Computed values

Within r2SCAN, the (100) surface of Ni7In3 [C2/m] (13.0 Å film) is found to have a work function of 4.38 eV.

A thin film exposing the (001) face of BiMnSe$_{2}$Br (t ≈ 13 Å, outermost Bi atoms replaced with As) was studied in r2SCAN, where its work function equals 5.15 eV.